The reaction SiH3(nBu) → C4H11Si* + H* (by C-H scission; SiH3(nBu) = butylsilane) on bare Ru(0001) surface (1.01 nm² cell) was studied in r2SCAN+rVV10 (remark: other bonds change too), where its Bader charge of the reacting Ru atom at the transition state equals 0.10 e, its Bader charge of the reacting C atom at the transition state equals -0.86 e and its Bader charge of the reacting H atom at the transition state equals -0.07 e.